Computed values

crystal & space group & system & functional & frequency of the lowest Γ-point optical mode (negative values denote imaginary frequencies) [1/cm] \\
\hline
Sc2FeRuIn2 & Amm2 & +1.2% uniaxial strain along [100] & hybrid DFT (HSE06) & 114.3 \\